DFT results

| Crystal | Symmetry | Theory | Result |
|---|---|---|---|
| Li2LaYTe4 (lithium lanthanum yttrium telluride) | P2/m, monoclinic | r2SCAN+rVV10 | theoretical min. direct gap (incl. SOC) 1.09 eV |
| Ca2Cu3Ge5 | Ibam | DFT-r2SCAN | Cu–Ge nearest-neighbor distance 2.37 Å; Ca–Ge nearest-neighbor distance 3.02 Å |
| intermetallic La4MgIr | F-43m, cubic | DFT-r2SCAN | elastic tensor component C11 67.5 GPa; elastic tensor component C12 37.1 GPa; elastic tensor component C44 20.7 GPa |
| Sc2Ga5Al | Pbam | DFT-r2SCAN | imaginary part of the dielectric constant due to interband transitions at 3 eV 15; imaginary part of the dielectric constant due to interband transitions at 5 eV 10 |